First-principles data

PbTe2 (space group Pnnm); r2SCAN+rVV10; heat of formation: -0.22 eV per atom
Ti3W3Be4Si2 (space group Amm2), (102) surface; r2SCAN; E_surf: 3.04 J m⁻²
monoclinic KBa₃SbTe₂ (space group Cc); HSE06; calculated minimum direct band gap: 2.24 eV; calculated E_g (with SOC): 2.02 eV
trigonal Cu₄Ir₈Te₁₅ (space group P3m1); r2SCAN+rVV10; heat of formation: -0.11 eV per atom